{"compound": "FInSe", "space_group": "C2/m, No. 12", "method": "r2SCAN+D3(BJ)", "formation energy [eV/atom]": -1.59}
{"compound": "F2Rb", "space_group": "I4/mmm, No. 139", "system": "ε_[100] = +1%, uniaxial", "method": "PBEsol", "volume [Å³/atom]": 18.6}
{"compound": "As7Ca5P", "space_group": "Cm, No. 8", "method": "PBEsol", "longitudinal speed of sound in a polycrystal [km/s]": 4.815, "transverse speed of sound in a polycrystal [km/s]": 2.859, "elastic Debye temperature [K]": 325.7}
{"compound": "AlSc2Tl", "space_group": "Fm-3m, No. 225", "method": "HSE06", "formation energy [eV/atom]": -0.35}
{"compound": "Ga3Bi3TeSe5", "space_group": "Cm", "method": "r2SCAN", "remark": "doubtful: the gap is so narrow that the bands may be inverted", "hole mass (harmonic mean over directions) [m_e]": 0.202}
{"compound": "MoNbSSe3", "space_group": "P3m1, No. 156", "method": "r2SCAN+D3(BJ)", "density of states within about 0.2 eV of the Fermi level [states/eV per atom]": 0.450}
{"compound": "GaHfNi6", "space_group": "P4/mmm, No. 123", "method": "r2SCAN+SOC", "volume [Å³/atom]": 11.8}
{"compound": "Ca4MgSr", "space_group": "P4/mmm, No. 123", "method": "LDA", "density of states within about 0.2 eV of the Fermi level [states/eV per atom]": 1.242}
{"compound": "C5Si3Ta2", "space_group": "P3m1, No. 156", "system": "ε_[0001] = -2.25%, uniaxial", "method": "PBEsol", "volume [Å³/atom]": 11.7}
{"compound": "CdZr", "space_group": "P4/nmm, No. 129", "method": "r2SCAN", "phonon-limited resistivity at 300 K [μΩ cm]": 30.5}
{"compound": "Ag2In2S3Te", "space_group": "C2, No. 5", "method": "MACE-MPA-0 (machine-learned potential)", "volume [Å³/atom]": 27.6}
{"compound": "Ba3STe2", "space_group": "P-3m1, No. 164", "method": "PBEsol", "remark": "without LO-TO splitting", "highest zone-center phonon frequency [cm-1]": 183}
{"compound": "CdO4PRb", "space_group": "I-4, No. 82", "method": "evGW0@r2SCAN", "calculated band gap [eV]": 6.30}
{"compound": "As3SSc4", "space_group": "Cmmm, No. 65", "system": "biaxially strained by -2% in the (001) plane", "method": "r2SCAN+SOC", "volume [Å³/atom]": 19.3}
{"compound": "SnV2", "space_group": "I4/mmm, No. 139", "method": "LDA", "lowest optical phonon at the zone centre (negative if imaginary) [cm⁻¹]": 177.9}
{"compound": "CdNaRbTe2", "space_group": "I-4m2, No. 119", "method": "mBEEF", "volume [Å³/atom]": 35.7}
{"compound": "Cd3ZnS3Se", "space_group": "R3m", "method": "r2SCAN", "volume [Å³/atom]": 24.6}
{"compound": "Al2GeS", "space_group": "I-42d, No. 122", "method": "r2SCAN+rVV10", "formation energy [eV/atom]": -0.53}
{"compound": "GeYZn2", "space_group": "P4/mmm, No. 123", "system": "biaxially strained by +0.8% in the (001) plane", "method": "LDA", "remark": "without LO-TO splitting", "highest zone-center phonon frequency [cm-1]": 235}
{"compound": "Ag2GeS2Se2Zn", "space_group": "Fmm2, No. 42", "method": "HSE06", "volume [Å³/atom]": 23.4}
{"compound": "InMn4Nb", "space_group": "F-43m, No. 216", "method": "LDA+SOC", "density of states within about 0.2 eV of the Fermi level [states/eV per atom]": 1.737, "largest spin moment on one atom [μB]": 1.827, "largest orbital moment on one atom, in size [μB]": 0.024}
{"compound": "Ag4CaSb2", "space_group": "R-3m, No. 166", "method": "PBEsol", "remark": "without LO-TO splitting", "highest zone-center phonon frequency [cm-1]": 167}
{"compound": "GeTi5", "space_group": "Cmmm, No. 65", "system": "lattice parameters set to Ti5Sn values", "method": "HSE06", "calculated band gap [eV]": 0.00}
{"compound": "InNi6Ti", "space_group": "P4/mmm, No. 123", "method": "r2SCAN", "formation energy [eV/atom]": -0.26}